Simulation summary

| crystal | system | functional | remark | reaction enthalpy at 298 K [eV] |
|---|---|---|---|---|
| reaction of 1 mol of MoF5 gas with 5/3 mol of SiH3CH3 gas yielding 1 mol of solid Mo, 5/3 mol of SiF3CH3 gas and 5/2 mol of H2 gas | - | ωB97M(2) with measured sublimation enthalpies | the same calculation in ωB97M-V missed its lab check | -7.51 |
| reaction Rh(C2H4)2(acac)(g) + 43/4 O2(g) → Rh(s) + 7 CO2(g) + 2 CO(g) + 15/2 H2O(g) | acac: acetylacetonate | ωB97M(2) with measured sublimation enthalpies | the same calculation in ωB97M-V missed its lab check | -45.94 |
| the reaction RuO4(g) + 4 SiH4(g) → Ru(s) + 4 SiH3OH(g) | - | ωB97M(2) with measured sublimation enthalpies | the same calculation in ωB97M-V missed its lab check | -10.09 |
| reaction Ir(EtCp)(cod)(g) + 9/2 CH3CH2OH(g) → Ir(s) + 9/2 CH3CHO(g) + 15/2 C2H4(g) | cod: 1,5-cyclooctadiene | ωB97M-V with measured sublimation enthalpies | this method missed its lab check | 5.82 |